Computed values

| formula | space group | system | method | result |
|---|---|---|---|---|
| GaAl7N8 | Cm | palladium interstitial, ordered alloy | HSE06 | d_NN(Pd–N) at q = +3 2.12 angstrom; d_NN(Pd–N) at q = +2 2.09 angstrom; d_NN(Pd–N) at q = +1 2.02 angstrom; d_NN(Pd–N) at q = 0 2.02 angstrom; d_NN(Pd–N) at q = -1 2.00 angstrom; d_NN(Pd–N) at q = -2 2.00 angstrom |
| Al7BN8 | Cm | palladium-on-aluminum substitution, ordered alloy, Wyckoff position 4b, coordinated by 4 N at an average distance of 1.90 Å | HSE06 | d_NN(Pd–N) at q = +3 2.02 angstrom; Pd off-site displacement, q = +3 0.33 angstrom; d_NN(Pd–N) at q = +2 2.07 angstrom; Pd off-site displacement, q = +2 0.34 angstrom; d_NN(Pd–N) at q = 0 2.03 angstrom; Pd off-site displacement, q = 0 0.33 angstrom |